Calculated properties

At the r2SCAN+rVV10 level, hexagonal HfU3Sb5 [P6_3/mcm] shows a magnetization M of 0.0 μB per atom.

According to r2SCAN, monoclinic Al9Ni3Ca2 [C2/c] has a zz component of the Ca electric-field-gradient tensor in its principal axis system of -0.13 ×10²¹ V/m², an asymmetry parameter of the electric field gradient at Ca of 0.76, an absolute value of the nuclear quadrupole coupling constant of calcium of 0.125 MHz and a highest-frequency Ca NQR line of 0.025 MHz.